First-principles data

| crystal | symmetry | theory | result |
|---|---|---|---|
| TiSiB | No. 62 | r²SCAN | formation energy -0.4 eV per atom |
| Co2Ta3Si2P | No. 63 | r²SCAN | calculated band gap 0.0 eV |